First-principles data

DD-PBE0 on HSE06 geometries predicts that a Si-for-Ga substitution next to a vacant Ga site (Si_Ga–Va_Ga) in zinc-blende gallium phosphide (charge -1, spin 1/2, about C1 symmetry, nucleus: P with 3 Ga at 2.32 to 2.34 Å, 3.6 Å from the atom with the most spin) (remark: the isotropic part lacks core polarization) has a ³¹P Fermi contact hyperfine constant of 161 MHz and a ³¹P dipolar HFC A_dip (A∥ = A_iso + 2A_dip) of 27.4 MHz.